First-principles data

Crystal & Space group & Method & ΔE_f [eV atom⁻¹] \\
\hline
In2ZrBr6 (indium zirconium bromide) & R-3 & r2SCAN+rVV10 & -1.24 \\
Rb2I6BrCl & P1 & r2SCAN+rVV10 & -0.79 \\
In3AsSe3 & Pmm2 & r2SCANh & -0.63 \\
Pr4Sc5Rh7O24 (praseodymium scandium rhodium oxide) & P21 & r2SCAN & -2.49 \\